Simulation summary

compound; space group; case; theory; result
CrV2MoO6; R3, #146; (0001) plane strained biaxially by -2.4%; DFT-PBEsol; "density of states N(E) averaged over approximately E_F ± 0.2 eV 0.564 states/eV per atom; spin polarization ratio near the Fermi energy -9.65 %; largest local spin magnetic moment μ_spin 1.881 μ_B; elastic strain energy 10.08 meV per atom; avg. in-plane stress (+ = tension) -7.178 GPa"
Ir4CuPd3; Fmm2, #42; in the unit cell of Ir4CuNi3; DFT (LDA); density of states N(E) averaged over approximately E_F ± 0.2 eV 0.991 states/eV per atom
UPt; Cmcm, #63; -; DFT-PBEsol; "density of states N(E) averaged over approximately E_F ± 0.2 eV 2.192 states/eV per atom; Fermi velocity averaged over the Fermi surface 1.323 10⁵ m/s; spin polarization ratio near the Fermi energy 42.40 %"
YScGe; I4/mmm, #139; in the unit cell of YNbGe; SCAN; density of states N(E) averaged over approximately E_F ± 0.2 eV 1.179 states/eV per atom
GeTi2C2Sn; I-4m2, #119; -; DFT-PBEsol; density of states N(E) averaged over approximately E_F ± 0.2 eV 0.773 states/eV per atom
Mn3Sn; Pm-3n, #223; in the unit cell of V3Sn; DFT-HSE06; "density of states N(E) averaged over approximately E_F ± 0.2 eV 0.406 states/eV per atom; spin polarization ratio near the Fermi energy -67.06 %; G_VRH 80.54 GPa; VRH Young's modulus 206.4 GPa; c11 334.2 GPa; c12 69.23 GPa"
HgSnBi2; Fm-3m; -; DFT-HSE06; "density of states N(E) averaged over approximately E_F ± 0.2 eV 0.473 states/eV per atom; Fermi velocity averaged over the Fermi surface 10.70 10⁵ m/s"
Ca2MgPt4Ge3; P-4m2, #115; -; rev-vdW-DF2; density of states N(E) averaged over approximately E_F ± 0.2 eV 0.598 states/eV per atom
Nb3Fe2Cu; P4/mmm, #123; -; DFT-r2SCAN; "density of states N(E) averaged over approximately E_F ± 0.2 eV 0.830 states/eV per atom; spin polarization ratio near the Fermi energy 34.31 %; largest local spin magnetic moment μ_spin 1.911 μ_B"
Cd4Sb2Se; I4/mmm, #139; -; BEEF-vdW; density of states N(E) averaged over approximately E_F ± 0.2 eV 0.554 states/eV per atom
Sc3Sn; Pm-3m; -; DFT (LDA); "density of states N(E) averaged over approximately E_F ± 0.2 eV 1.836 states/eV per atom; Fermi velocity averaged over the Fermi surface 1.990 10⁵ m/s; G_VRH 34.85 GPa; VRH Young's modulus 90.76 GPa; c11 107.4 GPa; c12 61.05 GPa"
MgCeNi2P2; P-3m1; -; DFT-PBEsol; density of states N(E) averaged over approximately E_F ± 0.2 eV 0.676 states/eV per atom
La4RhCu3; Pmm2; -; vdW-DF-cx; density of states N(E) averaged over approximately E_F ± 0.2 eV 0.956 states/eV per atom
L12 Pt3In; Pm-3m, #221; -1.6% uniaxial deformation along [110]; DFT-r2SCAN; "density of states N(E) averaged over approximately E_F ± 0.2 eV 0.714 states/eV per atom; Fermi velocity averaged over the Fermi surface 4.176 10⁵ m/s; elastic strain energy 2.862 meV per atom; applied uniaxial stress (σ > 0 for tension) -3.726 GPa"
face-centered cubic Ir; -; (110) plane strained biaxially by +1.5%; DFT-PBEsol; "density of states N(E) averaged over approximately E_F ± 0.2 eV 0.939 states/eV per atom; Fermi velocity averaged over the Fermi surface 7.682 10⁵ m/s; elastic strain energy 15.87 meV per atom; avg. in-plane stress (+ = tension) 11.64 GPa"
TiAgGa; P63/mmc, #194; -; DFT-r2SCAN; density of states N(E) averaged over approximately E_F ± 0.2 eV 0.870 states/eV per atom
BaCoSn3; I4mm; +2.4% shear strain between [110] and [001]; DFT-r2SCAN; "density of states N(E) averaged over approximately E_F ± 0.2 eV 0.492 states/eV per atom; elastic strain energy 1.399 meV per atom; shear stress τ 0.740 GPa"
V2Al; Cmcm, #63; -; HSEsol; "density of states N(E) averaged over approximately E_F ± 0.2 eV 0.544 states/eV per atom; energy difference ΔE with respect to the I4/mmm phase 37.53 meV per atom"
Ti4InSnC2; P-6m2, #187; -; r2SCAN+SOC; density of states N(E) averaged over approximately E_F ± 0.2 eV 0.359 states/eV per atom
Sc2TaC2; C2/c, #15; (001) plane strained biaxially by -2%; HISS+SOC; "density of states N(E) averaged over approximately E_F ± 0.2 eV 0.233 states/eV per atom; elastic strain energy 13.92 meV per atom; avg. in-plane stress (+ = tension) -8.053 GPa"
AgSn2Se3; Immm, #71; (001) plane strained biaxially by -2%; MS0; density of states N(E) averaged over approximately E_F ± 0.2 eV 0.328 states/eV per atom
Pb2MnWO6; Fm-3m; -; PBEsol+SOC; "density of states N(E) averaged over approximately E_F ± 0.2 eV 0.214 states/eV per atom; largest local spin magnetic moment μ_spin 4.268 μ_B; highest atom-resolved orbital moment m_L in absolute value 0.019 μ_B"
Co4Pd3Ni; Immm, #71; -; DFT-r2SCAN; "density of states N(E) averaged over approximately E_F ± 0.2 eV 0.698 states/eV per atom; spin polarization ratio near the Fermi energy -69.73 %; largest local spin magnetic moment μ_spin 2.076 μ_B"
BaPbTa2O6; P4/mmm; +2% biaxial strain in the (001) plane; DFT-r2SCAN; "density of states N(E) averaged over approximately E_F ± 0.2 eV 0.348 states/eV per atom; elastic strain energy 12.82 meV per atom; avg. in-plane stress (+ = tension) 7.440 GPa"
Ti3Co4; I4/mmm, #139; -; GAM; "density of states N(E) averaged over approximately E_F ± 0.2 eV 1.226 states/eV per atom; spin polarization ratio near the Fermi energy -50.47 %; largest local spin magnetic moment μ_spin 1.685 μ_B"
TaPd3; Pmmn, #59; in the unit cell of TaNi3; DFT-PBEsol; "density of states N(E) averaged over approximately E_F ± 0.2 eV 0.419 states/eV per atom; G_VRH 193.3 GPa; VRH Young's modulus 527.1 GPa; polycrystalline Poisson's ratio ν (Hill average) 0.363; polycrystalline longitudinal elastic wave velocity v_l 7.180 km s⁻¹; transverse elastic wave velocity in the polycrystal 3.326 km s⁻¹"
ordered ScSe0.2S0.8; Immm, #71; -0.5% uniaxial deformation along [100]; r2SCAN-L; density of states N(E) averaged over approximately E_F ± 0.2 eV 0.584 states/eV per atom
Hf6SnBi2; P-62m, #189; +1.5% uniaxial deformation along [0001]; HISS; density of states N(E) averaged over approximately E_F ± 0.2 eV 0.280 states/eV per atom
HgTaNi2; P4/mmm, #123; -; HSEsol; "density of states N(E) averaged over approximately E_F ± 0.2 eV 0.247 states/eV per atom; Fermi velocity averaged over the Fermi surface 6.788 10⁵ m/s"
FeCo2Pd; P4/mmm; on the lattice of FeCo2Ni; WC; "density of states N(E) averaged over approximately E_F ± 0.2 eV 1.006 states/eV per atom; Fermi velocity averaged over the Fermi surface 3.080 10⁵ m/s; spin polarization ratio near the Fermi energy -26.93 %; largest local spin magnetic moment μ_spin 2.518 μ_B"
MnRuGe; P63/mmc; -; DFT-r2SCAN; "density of states N(E) averaged over approximately E_F ± 0.2 eV 0.435 states/eV per atom; spin polarization ratio near the Fermi energy 24.18 %; largest local spin magnetic moment μ_spin 3.775 μ_B"
RuPtP; F-43m, #216; -; SCAN; "density of states N(E) averaged over approximately E_F ± 0.2 eV 0.328 states/eV per atom; Fermi velocity averaged over the Fermi surface 8.970 10⁵ m/s"